Calculated properties

| compound | system | method | remark | result |
|---|---|---|---|---|
| underdense amorphous InGaZnO4 of density 5.53 g/cm³ | O atom (bonded to 1 In and 3 Zn; 3.59 Å from the defect) at interstitial H (charge -1; as a hydroxyl; nearest metals Zn at 2.5 Å, Zn at 2.5 Å, Zn at 2.7 Å, Zn at 3.2 Å and Zn at 3.6 Å) | DFT-r2SCAN | such values missed their lab check; a learned potential made the glass; it may ionize in a larger cell; metals trap two of the electrons, and in HSE06 such forms are almost never as stable as charge +1; includes a lasting rearrangement of the glass | ¹⁷O quadrupole coupling constant (C_Q) -1.22 MHz; electric field gradient asymmetry parameter 0.19 |
| SiH4 adsorbed on TiN(111), with a full layer of O in the places of the next N | coverage 1.08 per nm², intact | r2SCAN+rVV10 | an idealized termination | net QTAIM charge of the adsorbate 0.01 e; adsorbate-induced work-function shift, Δφ 0.02 eV |